the aqueous cleavage of the Ge-Ge bond of GeH2(GeH3)-GeH3 (a cluster model of germanium) by OH⁻, no further explicit waters, etchant at 1 mol/L, associative path | r²SCAN-D4/SMD//B3LYP-D4 (remark: this method missed its lab check; with so few waters the separated reactants lie too high, so the etchant seems too reactive) | Gibbs energy of the product complex relative to the separated reactants (25 °C): 23.7 kJ/mol
the aqueous cleavage of the Nb-O bond of NbO(OH)2-ONbO(OH)2 (a cluster model of Nb2O5) by OH⁻, 3 further explicit waters, etchant at 1 mol/L, hydrolysis | ωB97M-V/SMD//B3LYP-D4 (remark: this method missed its lab check; includes the metal's uptake of water; the metal may hold too few waters; forms with a further bridge, which can be much lower, were left out) | Gibbs energy of the product complex relative to the separated reactants (25 °C): -57.7 kJ/mol
aqueous-phase hydrolysis of the Si-O linkage by water in the SiF3-OSiF3 cluster representing SiO2, 3 further explicit waters, in pure water, associative path | ωB97M-V/SMD//B3LYP-D4 (remark: this method missed its lab check) | Gibbs energy of the product complex relative to the separated reactants (25 °C): -6.9 kJ/mol
wet-etch step in which aqueous HF2⁻ breaks the In-O bond of In(OH)2(H2O)-OSn(OH)3 (cluster model of an IGZO- or ITO-type oxide of In, Ga, Zn or Sn), 3 further explicit waters, etchant at 1 mol/L, a path on which the metal first binds the new group | r²SCAN-D4/SMD//B3LYP-D4 (remark: this method missed its lab check; includes the metal's uptake of water; the metal may hold too few waters; forms with a further bridge, which can be much lower, were left out) | Gibbs energy of the product complex relative to the separated reactants (25 °C): -130.5 kJ/mol